Q: What does r2SCAN meta-GGA give for an O atom (bonded to 2 In and 1 Ga; 2.87 Å from the defect) at interstitial H (charge -1; as H on metal; nearest metals Ga at 1.5 Å, Ga at 2.7 Å, Ga at 2.9 Å, In at 3.2 Å and Ga at 3.3 Å) in a-InGaO (In:Ga = 1:5) (remark: such values missed their lab check; a learned potential made the glass; usually not the lowest form at this charge; includes a lasting rearrangement of the glass)?
A: The ¹⁷O quadrupole coupling constant (C_Q) is 4.72 MHz and the η (EFG) is 0.62.

Q: What does LDA on r²SCAN+rVV10 geometries give for an isolated HfO2(111) slab of 5 cation planes constructed from the rhombohedral R3 phase (a × b × c = 5.1 × 5.1 × 5.1 Å for indexing, each face covered with 4 H2O per 44 Å² surface cell, faces identified by the polarization of the as-cut slab) (remark: not checked against measurements; the film left that phase as it relaxed, and what it became depends on the search; some molecules are loosely bound and turn easily; sensitive to the arrangement of H)?
A: The electron potential energy in vacuum outside the positive polar surface minus that outside the negative one is 0.79 eV.

Task: estimate the HSE06 hybrid DFT result for a Zn–W defect pair (Zn_Ga–W_In) in Ga1 In1 O4 Zn1 in P2/m (Ga and Zn ordered in rows, charge 0, spin 1, on the In site with 6 O at a mean 2.19 Å, about Cs symmetry, nucleus: O with 1 Zn at 2.02 Å, 1 W at 2.03 Å and 2 In at 2.21 to 2.23 Å, 2.03 Å from the atom with the most spin, mean of 2 alike) (remark: sensitive to the k-mesh).
Answer: oxygen-17 hyperfine interaction tensor eigenvalue closest to zero 0.04 MHz, intermediate-magnitude principal value of the ¹⁷O hyperfine tensor 1.00 MHz, largest-magnitude principal value of the ¹⁷O hyperfine tensor -6.80 MHz and core-polarization contribution to the ¹⁷O isotropic hyperfine coupling constant 0.15 MHz

Q: What does r²SCAN+rVV10 give for isolated Ta(ads) at step B (triangular microfacet) of Pd(111) (remark: this method missed its lab check on metal adatoms; the adatom is metastable, as it's lower once it enters or rearranges the surface; the slab's magnetism may be an artefact)?
A: The step-foot adsorption energy, E_ads = E(slab+atom) − E(slab) − E(atom) is -8.939 eV.

Task: estimate the HSE06 + a hydrogenic model with r²SCAN's band mass result for a substitutional Bi impurity at the Mg site (Bi_Mg) in Mg1 O2 Zn1 in Pmc21 (ordered alloy) (remark: spin-orbit coupling matters here, and is left out; the host's gap may be too narrow).
Answer: transition level ε(+1/0) measured from the VBM 3.78 eV and transition level ε(+1/0) measured down from the CBM 0.08 eV

Task: estimate the DD-r²SCAN result for a B antisite on the N site (B_N) in cubic BN (N↑ − N↓ equivalent to 0 μB at q = +2 and 1 μB at q = +1) (remark: a lower electronic state was found; the spin is unsure; such values missed their lab check).
Answer: emission FWHM at 0 K for electron capture in charge state +2 0.59 eV

Task: estimate the rev-vdW-DF2 result for atomic H adsorbed on Ni-terminated δ-Ni2Si(100) (axes b < a < c) precovered with 22.9 Ni per nm² (simulation cell of 1.05 nm² in the surface plane).
Answer: d(H_ads–Ni_surf), shortest 1.69 Å

Task: estimate the r²SCAN (VASP) result for substitutional Se on the Si site at the (111) intrinsic stacking fault in C1 Si1 in F-43m (q = 0) (remark: not checked against measurements; the charge may not stay on the guest; a lower structure may be missing).
Answer: segregation energy at the site closest to the fault plane (negative = bound) -0.056 eV and change in the fault energy per 1% of sites (of the Si sites, estimated for a dilute random solution) 7.1 mJ/m²

Task: estimate the r²SCAN ΔSCF result for a Ta atom (bonded to 5 N at 2.05 to 2.18 Å; 2.2 Å from the defect's centre; in the electrode's outer plane) at an O vacancy (2.0 Å into the amorphous Al2O3 from the electrode's outer plane) in a stack of TaN(001)/a-Al2O3/TaN(001) (+4.8 O/nm²) (remark: atoms' shifts narrowly missed their lab check; one small model of the interface; the stack has a lower, rebuilt form; includes a wider rearrangement of the stack).
Answer: Ta 4f core-level shift relative to the free TaF5 molecule (solid BE from E_F, molecular BE from E_vac) -11.37 eV and Ta 4f core-level shift (CLS) referenced to the mean binding energy within the electrode in the absence of the defect 0.37 eV

Task: estimate the DD-PBE0 on HSE06 geometries result for an Y–F defect pair (Y_Zr–F_O) in Hf1 O4 Zr1 in Pc (polar orthorhombic phase, Hf and Zr in alternate (001) planes, charge -1, spin 1/2, on the O site with 1 Hf and 2 Zr at a mean 2.11 Å, about C1 symmetry, nucleus: Hf with 7 O at 2.06 to 2.23 Å, 3.39 Å from the atom with the most spin) (remark: hardly checked against measurements for such a metal; this charge is never the stable one; the isotropic part lacks core polarization).
Answer: ¹⁷⁷Hf Fermi contact hyperfine interaction 25.9 MHz and axial part (A∥ − A_iso)/2 of the ¹⁷⁷Hf hyperfine tensor -0.85 MHz

Task: estimate the optB88-vdW//rev-vdW-DF2 result for the surface reaction CHC(ads) → CH(ads) + C(ads) on the Si/Ti-terminated (131) face of C54-TiSi2 (lattice parameters a < b < c) (remark: the same calculation in rev-vdW-DF2 missed its lab check).
Answer: E_TS − E_IS, with the adsorbed reactant as initial state 1.34 eV

Q: What does PBE0-D3(BJ) on r²SCAN+rVV10 geometries give for the reaction Si-C + CH3OH → Si-OCH3 + H-C of one molecule with one Si-C bond in hydrogenated amorphous silicon carbide (SiC:H) with 42% H (modelled as Si40C44H60) (at one 1.88 Å bond picked as typical, with the attacked Si bonded to 3 C and 1 Si, and the leaving C to 2 H and 2 Si at angles of 101°, 113° and 116° to the bond) (remark: not checked against measurements; the glass is a bond-switching model)?
A: The initial-state energy (molecule next to the bond) referenced to the free gas and the bare glass is -0.06 eV.

Q: What does r²SCAN-D4//ωB97X-D3(BJ) give for the metathesis reaction RuCl4 + Al(C2H5)3 → Ru(C2H5)Cl3 + Al(C2H5)2Cl in the gas phase (remark: not checked against measurements; a ground state's spin is unsure)?
A: The ΔH of reaction at 298 K is -155.4 kJ/mol.

Q: What does r2SCAN meta-GGA give for an O atom (bonded to 4 In; to 5 In without the defect; 2.76 Å from the defect) at an O vacancy holding one H (charge +1; as H on metal; the missing O was bonded to 4 In; nearest metals In at 2.0 Å, In at 2.2 Å, In at 2.3 Å, In at 2.6 Å and In at 3.6 Å) in a-InGaO (In:Ga = 2:1) (remark: such values missed their lab check; a learned potential made the glass)?
A: The ¹⁷O quadrupole coupling constant (C_Q) is -2.15 MHz and the η (EFG) is 0.30.

Q: What does optB88-vdW//rev-vdW-DF2 give for the elementary step SiFI3* → SiFI2* + I* at the Co/Si-terminated (110) surface of CoSi2 (remark: the same calculation in rev-vdW-DF2 missed its lab check)?
A: The E_TS − E_IS, with the adsorbed reactant as initial state is 0.15 eV and the E_TS relative to the gas-phase reactant is -0.95 eV.

Q: What does transition-state theory on RPBE with r²SCAN+rVV10's prefactor give for one adsorbed Al atom at an A-type step (square microfacet) of Al(111) with an alternating Al–Bi step edge (remark: the same calculation in r2SCAN+rVV10 missed its lab check on barriers; the adatom is metastable, as it's lower once it enters or rearranges the surface; the added element's arrangement is assumed; only a scale, as the barrier is under 3 kT)?
A: The k_terrace per path for hopping (T = 25 °C) is 3.2e+11 s⁻¹, the k_terrace per path for hopping (T = 100 °C) is 5.2e+11 s⁻¹, the k_terrace per path for hopping (T = 250 °C) is 9.2e+11 s⁻¹ and the k_terrace per path for hopping (T = 400 °C) is 1.3e+12 s⁻¹.